Experiment gives NbAs2 (C2/m) a density of 7.41 g/cm³ (monoclinic). When NbAs2 [C2/m] is calculated with PBE, the D_calc is 7.31 g cm⁻³, the signed distance to the hull of all other phases (positive above) is -77 meV/atom, the cohesive energy is 4.85 eV per atom and the density of states at the Fermi energy is 0.10 per eV per atom.